amorphous SiO2, one NH3 molecule, at one cell's bottleneck, in a ring of 9 Si and 9 O atoms, centred 2.48 Å from the nearest atom of the undisturbed glass, closest contact H to O 2.27 Å; PBE0-D3(BJ) on r2SCAN+rVV10 geometries (remark: not checked against measurements; a learned potential made the glass); energy barrier for permeation from the gas phase to the highest saddle point on the most favourable path through the glass -0.01 eV; activation energy for diffusion, from the most stable site to the top of the easiest path through the glass 0.80 eV